Calculated properties

amorphous In-Ga-Zn oxide (In:Ga:Zn = 2:2:1), O atom (bonded to 3 Ga at 1.79 to 2.08 Å), defect-free, quenched sample 4 by HSE06 on r²SCAN geometries (remark: such values missed their lab check; a learned potential made the glass) => NQCC C_Q for ¹⁷O 4.53 MHz
gaseous W(OOSi(OSiH3)3)Cl4 by ωB97X-D3(BJ) => μ_tot 3.32 D
the gas-phase dissociative electron attachment e⁻ + SiH3(NEt2) → SiH2(NEt2) + H⁻ by ωB97M-V//ωB97X-D3(BJ) (remark: not checked against measurements) => thermochemical threshold E_th(0 K) 3.03 eV
metathesis reaction TaF₅ + SiH₂Cl₂ → TaClF₄ + SiH₂ClF in the gas phase by ωB97M-V//ωB97X-D3(BJ) => Eckart transmission coefficient for the highest-energy transition state at 100 °C 1, Eckart transmission coefficient for the highest-energy transition state at 200 °C 1, Eckart transmission coefficient for the highest-energy transition state at 300 °C 1, Eckart transmission coefficient for the highest-energy transition state at 400 °C 1
HfO2 (Pca21), interstitial Cu, with the pure elements as reservoirs by r²SCAN with HSE06 band edges (remark: a lower state may be missing; not checked against measurements) => E_form (E_F at midgap) 3.66 eV, ground-state defect charge for E_F − E_V = E_g/2 1 e
the aqueous equilibrium C3H8NO2⁺ ⇌ C3H7NO2 + H⁺, ligand, in any protonation state: β-alaninate by ωB97M-V/SMD//B3LYP-D4 with 12 explicit outer waters plus a DLPNO-CCSD(T) correction found without them (remark: the method's mean absolute error on like measurements is 1.0 log units) => pKa value at 25 °C 2.4
amorphous InGaZnO₄ with a low mass density of 5.53 g cm⁻³, Ga atom (bonded to 4 O; 3.37 Å from the defect) at an O vacancy (charge 0; the missing O was bonded to 1 In, 2 Ga and 1 Zn; nearest metals Ga at 1.7 Å, Zn at 1.8 Å, In at 2.4 Å, Ga at 2.5 Å and Ga at 3.4 Å) by LAK on r²SCAN geometries (remark: such values missed their lab check; a learned potential made the glass; the sign means little, as η is near 1) => ⁷¹Ga quadrupolar coupling constant C_Q -9.4 MHz
free-standing graphene sheet with a six-atom vacancy (one ring), N substituted at its 6 edge sites and one CH₄ molecule on top by r²SCAN+rVV10 (remark: the molecule can also react with the sheet) => ZPE correction to the energy of the transition state for passing through, relative to the free gas 0.100 eV
surface reaction CH₃CH₂CH₃* → CH₃CH₂CH₂* + H* on the Al-terminated γ-TiAl(110) surface by harmonic transition-state theory on r²SCAN+rVV10//rev-vdW-DF2 (remark: the same calculation in rev-vdW-DF2 missed its lab check on barriers; the slab's lower magnetic state isn't used) => 200 °C forward rate constant, log10(k/s⁻¹) -2.5, 300 °C forward rate constant, log10(k/s⁻¹) 0.0, 400 °C forward rate constant, log10(k/s⁻¹) 1.8, log10 of the reactive sticking coefficient at 300 °C -13.0
gaseous Si(NC4H8)⁻, triplet, anion of: (pyrrolidino)silicon by ωB97X-D3(BJ) (remark: a ground state's spin is unsure) => ZPE correction 3.227 eV
bare TiN(100), reaction RuO4 → RuO3* + O* at a full inhibitor layer of ethanethiol (bound by EtSH → C2H5S* + ½ H2; 5.0 per nm²), less one molecule per cell,, 1.78 nm² cell by r²SCAN+rVV10 (remark: its electronic state is in doubt; other bonds change too; the inhibitors move aside, over an unknown barrier) => Bader charge of the reacting Ti atom at the transition state 1.92 e, Bader charge of the reacting Ru atom at the transition state 1.29 e, Bader charge of the reacting O atom at the transition state -1.07 e
MgO (Fm-3m), B on Mg's site, charge 0, spin 1/2, about C3v symmetry, nucleus: B with 3 O at 1.53 Å and 3 Mg at 2.53 Å, part of the defect and with the most spin by DD-PBE0 on HSE06 geometries => a_iso(¹¹B) 682 MHz, b(¹¹B) (A∥ = a + 2b) 39.1 MHz, nuclear quadrupole coupling constant of ¹¹B -1.62 MHz, local spin population from Voronoi analysis 0.679 electrons
trigonal Te (P3121), interstitial Ta, with the pure elements as reservoirs by HSE (remark: an unsure finite-size correction; a lower state may be missing; a hybrid suits this metal reservoir poorly; not checked against measurements) => E_form (E_F at midgap) 1.61 eV, ground-state defect charge for E_F − E_V = E_g/2 2 e, E_form at the VBM (q = +3) 0.80 eV, E_form at the VBM (q = +2) 0.89 eV, E_form at the VBM (q = 0) 1.78 eV, E_form at the VBM (q = -1) 2.29 eV
amorphous SiO₂ with 4.1×10¹⁴ OH/cm², reaction O-H* + MoCl5 → O-MoCl4* + HCl at a full inhibitor layer of methanesulfonic acid (bound by MeSO3H + OH* → CH3SO3* + H2O; 3.4 per nm²), 10 Pa gas pressure, 1.45 nm² cell by transition-state theory on optB88-vdW//r²SCAN+rVV10 (remark: not checked against measurements; a higher saddle may lie on the way; one patch of a glass that a learned potential made; the slab has a lower form; with estimated vibrations) => log10 of the first-order rate constant for reaction of the adsorbed species, in s⁻¹, at 400 °C -5.9
hydroxylated monoclinic ZrO₂(001) with 7.5×10¹⁴ cm⁻² bridging OH groups, reaction O-H* + O-Hf(C5H5)(NMe2)2* → (O)2Hf(C5H5)(NMe2)* + HNMe2 (later ligand exchange; following O-H* + HfCp(NMe2)3 → O-Hf(C5H5)(NMe2)2* + HNMe2; the grafted Hf is bonded to two O and one OH of the surface), 1.07 nm² surface cell by RPBE//r²SCAN+rVV10 (remark: r2SCAN+rVV10 missed its lab check on barriers) => forward reaction barrier, E_a,fwd 0.45 eV, reverse barrier from the adsorbed products 0.57 eV, overall activation energy, largest rise from any state to a later one, with desorption included 0.45 eV
tetragonal (P42/nmc) Hf0.5Zr0.5O2 with Sc on 6.25% of the cation sites, compensating vacancies on 1.56% of the O sites and uncompensated vacancies on 3.12% of the O sites, stress-free, one quasi-random Hf15Zr15Sc2O61 cell by r²SCAN (remark: not checked against measurements; the tetragonal cell is distorted, and is tetragonal only on average) => mean optical dielectric constant 5.20
an isolated pair of neutral H and Xe atoms, lowest electronic state found, classical scattering by the repulsive part of the potential, by centre-of-mass energy by scalar-relativistic ωB97M-V (remark: not checked against measurements) => diffusion cross section at 100 eV 1.34 Å², diffusion cross section at 300 eV 0.597 Å², diffusion cross section at 1000 eV 0.216 Å², diffusion cross section at 3000 eV 0.0699 Å²
elementary step HCN* + * → CN* + H* on Ir(111) by r²SCAN+rVV10//rev-vdW-DF2 (remark: not checked against measurements) => reaction energy for separately adsorbed reactants and products -0.01 eV
gas-phase fragmentation pathway [NiH]⁺ → [H]⁺ + Ni by ωB97M-V//ωB97X-D3(BJ) (remark: not checked against measurements; the double hybrid and the other functionals disagree) => fragmentation energy at 0 K 7.83 eV
amorphous-phase Ga₂O₃, Ga atom (bonded to 4 O at 1.83 to 1.90 Å), quenched sample no. 4, free of defects by LAK on r²SCAN geometries (remark: such values missed their lab check; a learned potential made the glass) => ⁷¹Ga quadrupolar coupling constant C_Q 13.6 MHz
HfO₂:Y (Pca2₁, 6.25% cation-site substitution, 1.56% of O sites vacant for charge balance), (111) film, +1% epitaxial strain, one Hf₃₀Y₂O₆₃ SQS supercell by DFT-LDA (remark: not checked against measurements) => mean static relative permittivity at constant strain 22.2, out-of-plane static dielectric constant at fixed strain 21.5, mean optical dielectric constant 5.08, κ along the long axis a (static, fixed strain) 19.5, ε_22(0), electronic plus ionic, at fixed strain 24.0, low-frequency dielectric constant along [001], the polar axis, at constant strain 23.2
individual Cu ad-atom on Cu(111) whose topmost layer has one in four atoms replaced by Co by transition-state theory on PBEsol (remark: not checked against measurements; the program warned about an electronic state; the added element's arrangement is assumed) => Γ_hop per path in the easiest direction at 25 °C 1.1e+09 s⁻¹, Γ_hop per path in the easiest direction at 100 °C 5.1e+09 s⁻¹, Γ_hop per path in the easiest direction at 250 °C 2.8e+10 s⁻¹, Γ_hop per path in the easiest direction at 400 °C 7.2e+10 s⁻¹
clean Ag(111), ordered monolayer of the carboxylic acid C13H26O2 (R-COOH → RCOO* + ½ H2, R = dodecyl), molecules packed at 4.63 per nm², 1 to a cell by optB88-vdW on rev-vdW-DF2 geometries (remark: not checked against measurements) => reaction energy per molecule relative to the uncoated surface and gas-phase molecules (negative = favorable) -1.67 eV
polar orthorhombic (Pca21) HfO2 with Si on 3.12% of the cation sites and uncompensated vacancies on 3.12% of the O sites, stress-free, one quasi-random Hf31SiO62 cell, uniform polarization reversal through the tetragonal structure by HSE06 on r²SCAN+rVV10 geometries (remark: not checked against measurements; the tetragonal structure is distorted) => energy barrier for polarization reversal 53.7 meV per formula unit
H⁻ + CH₃CF dissociation channel of isolated CH₃CHF⁻, parent molecule: 1-fluoroethyl radical by ωB97M-V//ωB97X-D3(BJ) (remark: not checked against measurements) => fragmentation energy at 0 K 2.98 eV
clean Co(0001), ordered monolayer of the carboxylic acid C7H6O2 (R-COOH → RCOO* + ½ H2, R = phenyl), molecules packed at 3.17 per nm², 1 to a cell by BEEF-vdW on rev-vdW-DF2 geometries (remark: not checked against measurements; uncertain by about 0.2 μB) => adsorbate-induced shift in the spin moment of the FM slab 0.0 μB per molecule
amorphous Al2O3 with 7.2 OH per nm², reaction C6H6N* + H2O → aniline + OH* at a full inhibitor layer of aniline (bound by aniline + OH* → C6H6N* + H2O; 4.5 per nm²), 1.11 nm² cell, gas at 10 Pa by transition-state theory on rev-vdW-DF2//r²SCAN+rVV10 (remark: r2SCAN+rVV10 missed its lab check on layers' densities and losses; a higher saddle may lie on the way; one patch of a glass that a learned potential made; the slab has a lower form) => Arrhenius activation energy of the reaction from the adsorbed state at 250 °C 1.13 eV, log10 of the first-order rate constant for reaction of the adsorbed species, in s⁻¹, at 250 °C 2.2, lg(k_rev/s⁻¹), T = 250 °C 4.4, log10 of the reactive sticking probability at 250 °C -7.4
Os2Al3 (I4/mmm), r2SCAN structure by r²SCAN with spin–orbit coupling => ballistic conductance per unit area across the (001) plane 0.211 ×10¹⁵ S/m², ballistic conductance per unit area across the (100) plane 0.547 ×10¹⁵ S/m², ballistic conductance per unit area across the (110) plane 0.542 ×10¹⁵ S/m², ballistic conductance per unit area across the (101) plane 0.537 ×10¹⁵ S/m², ballistic conductance per unit area across the (111) plane 0.538 ×10¹⁵ S/m²
pair of neutral Cl and W atoms in vacuum, zero of energy at infinitely separated atoms, lowest electronic state obtained by scalar-relativistic ωB97M-V (remark: not checked against measurements; lacks spin-orbit coupling, which matters here) => pair potential V(r) at r = 1 Å 132.0 eV, pair potential V(r) at r = 1.1 Å 84.71 eV, pair potential V(r) at r = 1.2 Å 53.70 eV, pair potential V(r) at r = 1.3 Å 33.62 eV, pair potential V(r) at r = 1.4 Å 20.41 eV, pair potential V(r) at r = 1.5 Å 11.49 eV
the reaction SiF3* → SiF2* + F* on Si-terminated PtSi(011) (axes b < a < c) by RPBE//rev-vdW-DF2 (remark: not checked against measurements) => reaction energy for separately adsorbed reactants and products -0.01 eV
charge-compensated Mg-doped tetragonal Hf₀.₅Zr₀.₅O₂ (P42/nmc) with Mg on 6.25% of cation sites and vacancies on 3.12% of O sites, in-plane cell vectors of the polar phase's (111) plane scaled by 0% biaxial strain, own orientation of lowest energy, one special quasi-random Hf₁₅Zr₁₅Mg₂O₆₂ cell by DFT-LDA (remark: not checked against measurements; the tetragonal cell is distorted, and is tetragonal only on average) => pseudocubic short-axis length 5.013 Å, b_pc (a_pc ≤ b_pc ≤ c_pc) 5.039 Å, longest cell edge in the pseudocubic setting 5.077 Å
wurtzite GaN with La on 8.33% of the cation sites, (0001) film at +2% biaxial strain, one quasi-random Ga44La4N48 cell, single domain by DFT-LDA (remark: not checked against measurements) => C11 279 GPa, C12 107 GPa, C13 97 GPa, C33 312 GPa, C44 83 GPa